Task: estimate the LDA result for Ti2HgSn in Pmmm.
Answer: electronic density of states near the Fermi level (within about 0.4 eV) 0.802 states/eV per atom

Task: estimate the LDA result for TiNbAl6 in C2/m.
Answer: electronic density of states near the Fermi level (within about 0.4 eV) 0.327 states/eV per atom

Q: What does PBEsol give for Pt2Pd2Te7S in No. 6 (middle pair)?
A: The electronic density of states near the Fermi level (within about 0.4 eV) is 0.436 states/eV per atom and the E_int of the pair (< 0 for attraction) is -0.006 eV.

Q: What does PBE give for ordered PdTe1.25S0.75 in No. 146?
A: The electronic density of states near the Fermi level (within about 0.4 eV) is 0.565 states/eV per atom.